Simulation summary

| Crystal | Symmetry | Case | Functional | Remark | Result |
|---|---|---|---|---|---|
| Ba2CuSn3 | Fmmm | (111) surface | DFT-r2SCAN | on (111), next to Ba and Cu | barrier to splitting adsorbed H2 in r2SCAN 0.18 eV; barrier to splitting gaseous H2 in r2SCAN 0.05 eV; transition-state energy for splitting H2 in r2SCAN 0.05 eV |
| monoclinic Ca2Ti3O8 | C2/m, no. 12 | - | DFT-HSE06 | - | formation energy -3.27 eV per atom |
| tetragonal BeCdGe2P4 | I-4, no. 82 | - | derived from HSE06, and from the study of doping limits (r2SCAN, against HSE06's band edges) | - | span between the two doping limits 1.30 eV |
| tetragonal Nb5In2 | I4/mmm, no. 139 | - | DFT-r2SCAN | - | shear modulus 63 GPa; Young's modulus 164 GPa |
| behierite (TaBO4) | - | - | G0W0@r2SCAN | - | calculated band gap by G0W0 5.68 eV |
| monoclinic WTeO6 | P2_1/c, no. 14 | - | DFT-HSE06 | - | calculated least direct gap 3.41 eV; calculated band gap with spin-orbit coupling 3.39 eV |
| orthorhombic Na2AuBi | Cmcm, no. 63 | - | DFT-HSE06 | - | calculated least direct gap 0.67 eV; calculated band gap with spin-orbit coupling 0.41 eV |
| rhombohedral Cu6Si | R-3m, no. 166 | - | DFT-r2SCAN | - | calculated band gap 0.00 eV |
| YAgTe2 | P-421m | - | DFT-r2SCAN | - | shear modulus 22 GPa; Young's modulus 57 GPa |
| rhombohedral BiMg8Sc15O32 | R-3m, no. 166 | - | r2SCAN0 | - | calculated band gap 5.13 eV |
| tetragonal Rb2UO4 | I4/mmm, no. 139 | - | DFT-HSE06 | - | calculated band gap 3.80 eV |
| Ga2AlN3 | Cmc21 | - | DFT-HSE06 | - | formation energy -0.88 eV per atom |
| tetragonal Ca3BN3 | P4/mmm, no. 123 | - | r2SCAN+rVV10 | - | calculated band gap 0.81 eV |
| ZnMo2O7 | P21 | Cu on Zn's site | r2SCAN, against HSE06's band edges | - | defect's donor level, below the conduction-band bottom 3.66 eV; defect's acceptor level, above the valence-band top 3.47 eV; defect's deepest level, from the nearer band edge 1.38 eV |
| monoclinic SrCaZn2As3 | C2/m, no. 12 | cobalt interstitial | the study of a defect (r2SCAN, against HSE06's band edges) | - | defect's formation energy in mid-gap, under the growth that favours it 2.07 eV; interstitial's formation energy in mid-gap, from its element 1.31 eV |
| cubic BaLa2O4 | Fd-3m, no. 227 | - | DFT-r2SCAN | - | bulk modulus 93 GPa |